Within PBEsol, MnNiAsBr (P3m1) is found to have a total magnetic moment per atom of 0.75 μB/atom.
NaSb3O9 (P6/mmm) (+2% biaxial strain in the (0001) plane, other dimensions held) was studied in PET-OMat-S (machine-learned potential), where its total energy per atom referenced to zero strain equals 12.21 meV atom⁻¹ and its average in-plane normal stress (+ tensile, − compressive) equals 6.276 GPa.
Within MACE-MPA-0 (machine-learned potential), Mg2Ni (C2/m) (at 20 GPa) is found to have an enthalpy relative to the P6222 phase of 416.3 meV atom⁻¹.
Within PBE, a 2D form of GaGe2SbS5 (on the lattice of ScGe2SbS5) is found to have an electron band mass of 0.18 m_e.